compound  space group  system  method  result
cadmium sulphide  R3m  -  r2SCAN+rVV10 and r2SCAN  effective longitudinal optical phonon frequency 37 meV
hafnium titanium fluoride (HfTiF6)  R-3m  -  r2SCAN+U  magnetic moment 0.00 μ_B/atom
lead titanium oxide (Pb3TiO6)  Cmc21  -  r2SCAN  formation energy from the elements -1.72 eV/atom
Cu2HgSiTeS3  Cm  at 300 K  r2SCAN  κ_lat 0.87 W m⁻¹ K⁻¹; lattice thermal conductivity κ_pure of isotopically pure material 0.88 W m⁻¹ K⁻¹; lattice thermal conductivity of a polycrystal with 100 nm grains 0.67 W m⁻¹ K⁻¹; lattice contribution to the thermal diffusivity 0.49 mm²/s; ρc_v 1.77 MJ/(m³ K); anharmonic phonon line width in % of frequency (heat-capacity-weighted average) 4.9